[r²SCAN] Sc3ZrC2N2 (P4/mmm): calculated band gap = 0.0 eV
[r²SCAN] orthorhombic NaLi11Ag6BiSb5 (Pmm2, #25): volume = 19 Å³/atom
[Boltzmann equation in the hybrid HSE06] spinel MgSc2S4, temperature: 300: average lattice thermal conductivity at 300 K (HSE06) = 10.7 W/m-K, phonon thermal conductivity κph in the direction where it is lowest, from the Boltzmann equation with HSE06 at 300 K = 10.74 W/m-K, ratio of maximum to minimum directional lattice thermal conductivity at 300 K from the Boltzmann transport equation with HSE06 = 1.00, HSE06 mean relative line width of the phonon modes at 300 K from the Peierls-Boltzmann equation = 1.03 %, relative weight of the Wigner coherence term in κ_lat at 300 K (BTE with the HSE06 hybrid functional) = 4.37 %
[r2SCAN, from the optical spectrum] rhombohedral Li2Zr3N4 (R-3m, #166): intraband plasma energy ħω_p = 4.18 eV
[r²SCAN] tetragonal HfSiSe (P4/nmm, #129): ΔHf = -1.1 eV atom⁻¹
[strained cells' levels (r2SCAN, without spin-orbit coupling)] monoclinic Na2InAlSn4 (Cc, #9), temperature: 900, bands: hse06, carriers: electrons, doping: 19: electron DP constant = 0.7 eV
[r²SCAN] monoclinic B2S3 (Cc, #9): crystal density = 2.74 g/cm³, energy above the convex hull of competing phases = 85 meV/atom, cohesive energy of the solid = 4.64 eV atom⁻¹ [experiment: B2S3 (amorphous): density 1.55 g/cm³ (298 K); B2S3 (phase not stated): cohesive energy 4.4 eV per atom (heats of formation)]
[r²SCAN] monoclinic Be2Sn2As3P (C2, #5): calculated band gap = 1.0 eV
[HSE06+D3] orthorhombic Cd2AsI (Pbam, #55): calculated minimum direct band gap = 1.74 eV, calculated energy gap including spin-orbit interaction = 1.57 eV, crystal density = 5.83 g/cm³, energy above the convex hull of competing phases = 15 meV/atom
[r2SCAN+rVV10] orthorhombic Au6Ge5S9 (P222_1, #17): magnetization M = 0.0 μB per atom
[Boltzmann equation in PET-OMat, on a structure that the potential relaxed and DFT didn't] monoclinic PbBiMnO4 (P2_1/c, #14), temperature: 300: MLIP-BTE ⟨κ_lat⟩ at 300 K = 1.00 W/m-K, largest principal value of the lattice thermal conductivity tensor at 300 K (machine learning interatomic potential, phonon BTE) = 1.36 W/m-K, smallest eigenvalue of κ_lat (ML potential, phonon BTE, T = 300 K) = 0.75 W/m-K, κL,max/κL,min at 300 K (MLIP, BTE) = 1.82, Tr(κL)/3 of the isotope-pure crystal at 300 K from the phonon Boltzmann equation with an ML interatomic potential = 1.00 W/m-K, average fractional linewidth Γ/ω at T = 300 K from the phonon BTE with an ML potential = 4.57 %
[Boltzmann equation in r2SCAN] AlAsO4 (I-4): fraction of the phonon thermal conductivity carried by interband tunneling at 300 K (r2SCAN BTE) = 2.97 %, ratio of maximum to minimum directional lattice thermal conductivity at 300 K from the Boltzmann transport equation with the r2SCAN functional = 1.47, minimum over directions of the lattice thermal conductivity κl at 300 K from r2SCAN Boltzmann transport = 5.60 W/m-K, average frequency-normalised phonon linewidth at 300 K (Boltzmann transport, r2SCAN) = 2.47 %, direction-averaged lattice contribution to the thermal conductivity at 300 K from Boltzmann transport theory at the r2SCAN level = 7.35 W/m-K, r²SCAN κl,avg at T = 300 K and grain size d = 20 nm = 4.1 W/m-K
[G0W0@r2SCAN] tetragonal InGa3Al3 (I4mm, #107): G0W0 electron lifetime at 2 eV = 12.2 fs, hot-electron inelastic mean free path at 2 eV calculated with G0W0 = 17.1 nm, hot-electron inelastic mean free path at 5 eV calculated with G0W0 = 3.5 nm, hot-hole lifetime at 2 eV (G0W0) = 10.6 fs, G0W0 hole inelastic mean free path at 2 eV = 13.6 nm
[r²SCAN] Al4Zr3O12 (P4/nbm): magnetization M = 0.0 μB per atom
[r²SCAN] (0001) hexagonal SrBe3O4 surface (P-62c, #190): surface energy = 1.0 J m-2
[r²SCAN] trigonal ZnGeTeO6 (P312, #149): lattice thermal conductivity κa at 300 K from r2SCAN BTE calculations = 8.93 W/m-K, lattice contribution to the thermal conductivity along b at 300 K (Boltzmann transport, r2SCAN meta-GGA) = 8.93 W/m-K, lattice thermal conductivity κL in the c direction at 300 K from the phonon BTE with the r2SCAN functional = 5.52 W/m-K, mean free path above which phonons carry half of the heat at 300 K (Boltzmann transport, r²SCAN) = 27.5 nm, average lattice thermal conductivity κL at 300 K without isotope scattering (Boltzmann transport equation, r2SCAN) = 7.93 W/m-K, 4-phonon to total scattering rate ratio for heat-carrying modes (phonon BTE, r2SCAN, 300 K) = 12.8 %